DFT results

Within MACE-MPA-0 (machine-learned potential), MgSrSbH (space group No. 156) is found to have a formation energy of -0.67 eV per atom.

NbAlPb2O6 (space group No. 123) was studied in MACE-MPA-0 (machine-learned potential), where its formation energy equals -2.23 eV per atom.